Task: estimate the HSE06 on r2SCAN geometries result for an In atom (neighbours O at 2.03, 2.13, 2.14, 2.14 and 2.59 Å; nearest metal In at 3.15 Å; 5.29 Å from the defect) at an O vacancy holding one H (charge 0; as H on metal; the missing O was bonded to 2 In, 1 Ga and 1 Zn; nearest metals Ga at 1.8 Å, Zn at 1.8 Å, In at 2.3 Å, In at 3.5 Å and In at 3.6 Å) in a-InGaZnO4 obtained at a quenching rate of 270 K ps⁻¹ (remark: a learned potential made the glass; this form is never the stable one in HSE06).
Answer: net s spin on the atom (in its PAW sphere) 0.011 electrons, net p spin on the atom (in its PAW sphere) 0.013 electrons and net d spin on the atom (in its PAW sphere) 0.008 electrons